Q: What does r2SCAN meta-GGA give for Cu2HgZrSe4 (I-42m)?
A: The electron effective mass in the lightest direction is 0.38 m_e, the largest principal value of the conduction-band effective mass tensor is 11.63 m_e, the conduction-band density of states effective mass is 1.11 m_e, the energy separation to the next conduction band at the CBM is 1.14 eV, the minimum CB to CB+1 separation ΔE_min around the CBM is 0.61 eV and the abs(Ec↑ − Ec↓) is 0.00 eV.

Q: What does r2SCAN+rVV10 give for orthorhombic I1 S1 Sc1 (Pmmn)?
A: The electron effective mass in the lightest direction is 0.97 m_e, the largest principal value of the conduction-band effective mass tensor is 4.88 m_e, the conduction-band density of states effective mass is 5.58 m_e, the energy separation to the next conduction band at the CBM is 0.68 eV, the minimum CB to CB+1 separation ΔE_min around the CBM is 0.00 eV and the mh* along the lightest direction is 0.23 m_e.

Task: estimate the DFT (PBE) result for orthorhombic Hf2 Li1 N3 (Immm).
Answer: electron effective mass in the lightest direction 0.23 m_e, largest principal value of the conduction-band effective mass tensor 40.526 m_e, conduction-band density of states effective mass 0.977 m_e, energy separation to the next conduction band at the CBM 1.09 eV, mh* along the lightest direction 0.705 m_e and hole effective mass in the heaviest direction 1.055 m_e

Q: What does r2SCAN+rVV10 give for trigonal Br1 Sb1 Se1 (P3m1)?
A: The electron effective mass in the lightest direction is 0.29 m_e, the largest principal value of the conduction-band effective mass tensor is 0.90 m_e, the conduction-band density of states effective mass is 0.40 m_e, the energy separation to the next conduction band at the CBM is 1.02 eV, the minimum CB to CB+1 separation ΔE_min around the CBM is 0.95 eV and the mh* along the lightest direction is 0.61 m_e.

Q: What does a calculation of effective masses (r2SCAN on HSE06+D3's structure, without spin-orbit coupling) give for rhombohedral I2 Sn2 Te1 (R-3m)?
A: The electron effective mass in the lightest direction is 0.22 m_e, the largest principal value of the conduction-band effective mass tensor is 1.08 m_e, the conduction-band density of states effective mass is 0.33 m_e, the energy separation to the next conduction band at the CBM is 0.38 eV, the minimum CB to CB+1 separation ΔE_min around the CBM is 0.31 eV and the average hole effective mass is 0.25 m_e.

Task: estimate the r2SCAN+rVV10 result for orthorhombic Au1 Rb1 Te1 (Pmma).
Answer: electron effective mass in the lightest direction 0.20 m_e, largest principal value of the conduction-band effective mass tensor 0.87 m_e, conduction-band density of states effective mass 0.58 m_e, energy separation to the next conduction band at the CBM 1.07 eV, minimum CB to CB+1 separation ΔE_min around the CBM 0.99 eV and mh* along the lightest direction 0.54 m_e

Q: What does r2SCAN meta-GGA give for orthorhombic Cl2 Nb1 Se2 Ta1 (Pmn21)?
A: The electron effective mass in the lightest direction is 0.80 m_e, the largest principal value of the conduction-band effective mass tensor is 1.04 m_e, the conduction-band density of states effective mass is 2.34 m_e, the energy separation to the next conduction band at the CBM is 0.12 eV, the minimum CB to CB+1 separation ΔE_min around the CBM is 0.00 eV and the mh* along the lightest direction is 0.57 m_e.

Task: estimate the r2SCAN meta-GGA result for rhombohedral Al2 Mg1 S2 Te2 (R-3m).
Answer: electron effective mass in the lightest direction 0.27 m_e, largest principal value of the conduction-band effective mass tensor 2.08 m_e, conduction-band density of states effective mass 1.87 m_e, energy separation to the next conduction band at the CBM 0.16 eV, minimum CB to CB+1 separation ΔE_min around the CBM 0.12 eV and mh* along the lightest direction 0.75 m_e

Q: What does r2SCAN+rVV10 give for trigonal Ag1 Cl6 Mg1 Sc1 (P312)?
A: The electron effective mass in the lightest direction is 5.41 m_e, the largest principal value of the conduction-band effective mass tensor is 40.83 m_e, the conduction-band density of states effective mass is 11.72 m_e, the energy separation to the next conduction band at the CBM is 0.27 eV, the minimum CB to CB+1 separation ΔE_min around the CBM is 0.03 eV and the mh* along the lightest direction is 2.38 m_e.

Task: estimate the a calculation of effective masses (r2SCAN on LDA's structure, without spin-orbit coupling) result for cubic N4 W1 Zn3 (P-43m).
Answer: electron effective mass in the lightest direction 0.92 m_e, largest principal value of the conduction-band effective mass tensor 0.92 m_e, conduction-band density of states effective mass 1.84 m_e, energy separation to the next conduction band at the CBM 0.00 eV, minimum CB to CB+1 separation ΔE_min around the CBM 0.00 eV and average hole effective mass 1.14 m_e

Q: What does r2SCAN meta-GGA give for monoclinic I4 In3 Tl1 (Pm)?
A: The electron effective mass in the lightest direction is 0.22 m_e, the largest principal value of the conduction-band effective mass tensor is 0.49 m_e, the conduction-band density of states effective mass is 0.46 m_e, the energy separation to the next conduction band at the CBM is 0.85 eV, the minimum CB to CB+1 separation ΔE_min around the CBM is 0.65 eV and the mh* along the lightest direction is 0.28 m_e.

Task: estimate the r2SCAN meta-GGA result for Ca3Sb2 (P-3m1).
Answer: electron effective mass in the lightest direction 0.66 m_e, largest principal value of the conduction-band effective mass tensor 0.76 m_e, conduction-band density of states effective mass 1.66 m_e, energy separation to the next conduction band at the CBM 1.17 eV, minimum CB to CB+1 separation ΔE_min around the CBM 0.66 eV and abs(Ec↑ − Ec↓) 0.00 eV